DFT results

Calculations on GaCr4Se8 (Imm2) with DFT-PBE yield a formation enthalpy of -0.54 eV per atom.
Calculations on cubic Rb2TeBr6 with HSEsol yield a formation enthalpy of -1.12 eV per atom.